DFT results

amorphous SiO$_{2}$ with 4.1×10¹⁴ OH/cm², reaction [C11H19O2]* + Hf(NMe2)4 → NMe2* + [C11H19O2]Hf(NMe2)3 (Hf(NMe2)4 = tetrakis(dimethylamido)hafnium) at a full inhibitor layer of 2,2,6,6-tetramethyl-3,5-heptanedione (enol) (bound by Hthd + OH* → C11H19O2* + H2O; 1.4 per nm²), surface cell area 1.45 nm², p = 10 Pa; transition-state theory on optB88-vdW//r²SCAN+rVV10 (remark: not checked against measurements; a higher saddle may lie on the way; one patch of a glass that a learned potential made; the reference layer relaxed to a lower form; the slab has a lower form; with estimated vibrations); common logarithm of the net per-site reaction rate in s⁻¹ at 150 °C, competition from other reactions ignored -31.6; common logarithm of the net per-site reaction rate in s⁻¹ at 250 °C, competition from other reactions ignored -26.6; common logarithm of the net per-site reaction rate in s⁻¹ at 350 °C, competition from other reactions ignored -23.1
a free-standing (011) film of 8 cation layers cut from polar orthorhombic (Pca21) HfO2, polar axis c, with 1 × (F⁻ added on the positive face and O replaced by F on the negative face) per 37 Å² cell; r²SCAN on r²SCAN+rVV10 geometries (remark: not checked against measurements; rough, as the bare film leaves this phase); E(modified film + released H$_{2}$O) − E(bare film + consumed HF), per pair of charges added to the faces -2.245 eV
cubic cobalt aluminide (CoAl) (No. 221), isolated 3.02 nm thick (111) slab, 37-layer slab, Al-terminated on both sides; r²SCAN on rescaled PBEsol geometries; N(E$_{F}$) 0.337 states/(eV atom)
one Re atom on free-standing pristine monolayer 1H-MoS2; rev-vdW-DF2 on r²SCAN+rVV10 geometries (remark: the same calculation in r2SCAN+rVV10 missed its lab check; the top is a crossing of two electronic states; a second code binds it more weakly); energy at the penetration transition state, referenced to the free atom -0.32 eV
reaction Ti(N(CH3)2)2Cl2(g) + 5/2 [AlI3]2(g) + 13/2 H2(g) → Al3Ti(s) + 2 AlCl(g) + 2 CH3NCH2(g) + 15 HI(g); rev-vdW-DF2 (remark: this method missed its lab check, putting depositions too far uphill); electronic energy change of the reaction, ΔE 21.44 eV; free energy of reaction, ΔG$_{r}$, at 200 °C and a partial pressure of 1 bar for each gas 14.16 eV; free energy of reaction, ΔG$_{r}$, at 300 °C and a partial pressure of 1 bar for each gas 12.84 eV; free energy of reaction, ΔG$_{r}$, at 400 °C and a partial pressure of 1 bar for each gas 11.54 eV
the gas-phase dissociative ionization e⁻ + TaO2F → TaOF⁺ + O + 2 e⁻; CCSD(T)//ωB97X-D3(BJ) (remark: not checked against measurements); thermochemical reaction threshold ΔE(0 K) 14.94 eV
cubic Al$_{2}$Y (No. 227), random vacancies on the Al sublattice, concentration 9% on the aluminum sublattice, 5.9 per 100 sites overall; LDA on PBEsol geometries; N(E$_{F}$) 0.68 states/(eV atom)
amorphous Al$_{2}$O$_{3}$ with 7.2×10¹⁴ OH/cm², reaction Mo(C6H6)2 → Mo(C6H6)* + C6H6 at a full inhibitor layer of acetylacetone (enol) (bound by Hacac + OH* → C5H7O2* + H2O; 3.6 per nm²), less one molecule per cell,, A = 1.11 nm² per cell; rev-vdW-DF2//r²SCAN+rVV10 (remark: not checked against measurements; a lower path may exist; from a constrained structure, not a true saddle; one patch of a glass that a learned potential made; the constraint may raise the top; the slab has a lower form; the true top may be higher); activation energy E$_{a}$ referenced to the adsorbed state 2.52 eV
gas-phase reaction [V(nPr)4]2 → 2 V(nPr)4; ωB97M-V//PBE0-D3(BJ) (remark: not checked against measurements; spin-contaminated; a ground state's spin is unsure; the dimer is a loose pair); Δ$_{diss}$H(298 K) 26.4 kJ/mol; reaction free energy at 298 K and 1 bar -35 kJ/mol; reaction free energy at 500 K and 1 bar -81 kJ/mol; reaction free energy at 700 K and 1 bar -126 kJ/mol
diamond cubic silicon (No. 227), $\mathrm{Mg_{Si}}$ defect, charge 0, spin 1, about C3v symmetry, nucleus: Si with 4 Si at 2.34 to 2.36 Å, 3.69 Å from the atom with the most spin, mean of 3 alike; HSE06 (remark: the isotropic part lacks core polarization); eigenvalue of A(²⁹Si) closest to zero -4.00 MHz; middle principal silicon-29 HFC value by magnitude -4.17 MHz; largest-magnitude principal value of the ²⁹Si hyperfine tensor -9.85 MHz
unsupported 7-cation-layer (110) slab cleaved from ferroelectric o-ZrO$_{2}$ (Pca21), polar axis along c, clean surfaces; r²SCAN+rVV10 (remark: not checked against measurements); interlayer spacing between cation layers 1 and 2 (numbered from the surface with the higher vacuum level) 1.827 angstrom; interlayer spacing between cation layers 2 and 3 (numbered from the surface with the higher vacuum level) 1.690 angstrom; interlayer spacing between cation layers 3 and 4 (numbered from the surface with the higher vacuum level) 2.040 angstrom; interlayer spacing between cation layers 4 and 5 (numbered from the surface with the higher vacuum level) 1.554 angstrom; interlayer spacing between cation layers 5 and 6 (numbered from the surface with the higher vacuum level) 2.194 angstrom; interlayer spacing between cation layers 6 and 7 (numbered from the surface with the higher vacuum level) 1.335 angstrom
single W adatom on the Ir(100) surface; r²SCAN+rVV10; closest Ir separation at the diffusion saddle point (lowest-barrier hop) 2.26 angstrom; transition-state height above the clean surface's topmost atom, for the lowest-barrier hop 1.76 angstrom; Bader charge at the saddle point for the most favorable hop 0.78 e; Hirshfeld spin moment (absolute value) of the diffusing adatom at the top of the lowest hopping barrier 0.00 μ_B